Simulation summary

Within r²SCAN with HSE06 band edges, Eu_Ca in SrCaSi [Pnma] is found to have a transition level above valence band (+1/0) of 0.20 eV and a transition level below conduction band (+1/0) of 0.66 eV.
V_C in C₂₂H₈F₈ [P1̄] (2i site at (0.37, 0.57, 0.68)) was studied in DD-RSH-CAM, where its transition level above valence band (0/-1) equals 4.09 eV, its transition level below conduction band (0/-1) equals 0.79 eV, its transition level above valence band (-1/-2) equals 4.42 eV and its transition level below conduction band (-1/-2) equals 0.46 eV.